Calculated properties

Task: estimate the LDA result for the (110) facet of Al5Cu3NiCo (space group P4mm, tetragonal) (8.2 Å slab) (remark: doubtful).
Answer: electron work function 4.86 eV

Task: estimate the rVV10 result for the (0001) facet of Pt3U (space group P6_3/mmc, hexagonal) (7.4 Å slab).
Answer: electron work function 4.68 eV

Task: estimate the PBEsol result for the (10-10) facet of Zn3AuMg4 (space group R-3m, rhombohedral) (4.0 Å slab).
Answer: electron work function 3.60 eV

Q: What does r2SCAN+SOC give for a (11-20) slab of diyttrium carbide (approximately 7 Å thick, with Sc on the outermost Y sites)?
A: The electron work function is 2.85 eV.